Calculated properties

At the level of a mean-field microkinetic model on rev-vdW-DF2 (worse than guessing on published processes), thermal Ir ALD on Ir(211) (Ir(acac)3 + SiH₄) (doses: 10 Pa for 2 s then 100 Pa for 10 s, with 5 s purges, acac: acetylacetonate) (remark: this model missed its lab check; every site acts as a step edge in the model; the model has no sink for the precursor's carbon, so any that stays limits growth; no growth of Ir, with solid Ir3Si4 favoured; that may be false, as this functional puts deposition too far uphill) shows a net Ir gain per ALD cycle at a substrate temperature of 100 °C of 0.00 atoms/nm².